Simulation summary

Calculations on Pd3Se2 in Cmcm with MACE-MPA-0 (machine-learned potential) yield an incompressibility of 97 GPa.

Calculations on a Ru(Ir) center in half-Heusler IrTaGe (substitution level 1/8) with DFT-LDA (remark: doubtful: it includes the strain energy of another functional's geometry) yield an energy of substitution of 1.28 eV.

Calculations on Mo substituting for V in V2W in Fd-3m (1 in 16) with r2SCAN+rVV10 yield an electronic DOS in a window of about ±0.4 eV centered on the Fermi energy of 0.693 states/eV per atom.

Calculations on an O(N) center (next to 1 Hf and 5 Zr) in ordered Hf0.6Zr0.4N in I4/mmm (substitution level 1/25) with MACE-MPA-0 (machine-learned potential) yield an energy of substitution of -1.42 eV.

Calculations on MgZn5S4Se2 in P3m1 with HSE yield a theoretical maximum bandgap in the neighbourhood of the Fermi energy of 2.797 eV and a theoretical highest occupied to lowest unoccupied eigenvalue gap of 2.797 eV.

With r2SCAN+D3(BJ), we obtain for a sheet of Mo3W2S9Se in Cm (1-layer) a ΔEf of -0.92 eV atom⁻¹.

With r2SCAN+SOC, we obtain for a Si(Al) center (next to 4 N) in Al5N4As in Cm (substitution level 1/15) an electronic DOS in a window of about ±0.4 eV centered on the Fermi energy of 0.073 states/eV per atom.

With r²SCAN, we obtain for MgCdHg3Te5 in Imm2 a ΔEf of -0.43 eV atom⁻¹.